Computed values

crystal  symmetry  theory  electronic DOS at the Fermi energy [per eV per atom]
IrPd2Pt3  C2/m  r2SCAN  1.57
Tb3Ir3Ga8  Immm  r2SCAN  0.44
ZrTi2Sb  Cmcm  r2SCAN  0.51
MnPt4Zn3  I4/mmm  r2SCAN  0.21
YCuAuGa2  P4/nmm  r2SCAN  0.43
Y3ScPd12  P4/mmm  r2SCAN  0.40
Y2AuGe3  Fmmm  r2SCAN  0.30
FrAuGa  Cmce  r2SCAN  0.033